a ZrTi₂WN₂(010) slab (space group Amm2, #38) (13.8 Å thin film) was studied in LDA (remark: doubtful: it includes the strain energy of another functional's geometry), where its specific surface energy equals 2.43 J/m^2.

Within r2SCAN, the (110) surface of HfRhCoGa (space group F-43m) (8.6 Å film) (remark: doubtful) is found to have a workfunction of 4.16 eV.

A Va_Si× center in CaNi₃Si₂ (space group P6/mmm, #191) (36-atom supercell) was studied in HSE06, where its electronic density of states near the Fermi level (within about 0.4 eV) equals 0.419 states/eV per atom.

A Pd_Ru center in Ca₂Ru₂O₇ (space group I4₁/amd, #141) (1 out of 8) was studied in PBEsol, where its electronic density of states near the Fermi level (within about 0.4 eV) equals 0.632 states/eV per atom.

Y₄Si₃GeO₁₄ (space group P2₁, #4) was studied in HSE06, where its calculated Eg equals 6.45 eV.

An Y_Sr center (16-fold site) in Sr₃Ag₁₁ (space group C2/m, #12) (1 out of 6) was studied in HSE06, where its substitution energy equals 0.07 eV.

La substituting for Er in ErMn2Si2 (space group I4/mmm) (1 in 5) was studied in PET-OMat-S (machine-learned potential), where its substitution energy equals 0.65 eV.

A (112̄0) slab of Ti₂SnN (thickness t ≈ 8 Å (ordered-cell indices), Si substitution at the outermost Sn sites) was studied in PBEsol, where its avg. NN distance rNN equals 2.187 Å, its z_max − z_min of the atomic positions equals 5.848 Å and its minimum distance d_min from a substitution site to any atom in the rest of the slab equals 2.737 Å.

Within HSE06, AlGaTe₅ (space group I4̄, #82) is found to have a calculated Eg of 1.86 eV.

Within HSE12, a Fe_B center in Mg₃BN₃ (space group P4/mmm, #123) (1 out of 8) (remark: doubtful: differences from other cells or methods may come from unequal k-meshes, smearings or other settings) is found to have a maximum local spin moment of 2.693 Bohr magnetons.

Within r2SCAN, CuSnSb₂ (space group I4̄2d, #122) is found to have a mean atomic volume of 29.5 A^3/atom.

Within MVS, a BaSrPdGa(112̄0) slab (space group R3m, #160) (8.9 Å thin film) is found to have an electronic density of states near the Fermi level (within about 0.2 eV) of 0.894 states/eV per atom.